amorphous InGaZnO4 (cooled at 270 K/ps), Zn atom (bonded to 4 O; 2.48 Å from the defect) at interstitial H (charge -1; as a hydroxyl; nearest metals Zn at 2.4 Å, Zn at 2.5 Å, In at 2.7 Å, In at 2.8 Å and Ga at 3.2 Å) by HSE06 on r²SCAN geometries (remark: such values missed their lab check; a learned potential made the glass; metals trap two of the electrons, and in HSE06 such forms are almost never as stable as charge +1) -> quadrupole coupling C_Q of ⁶⁷Zn -31.0 MHz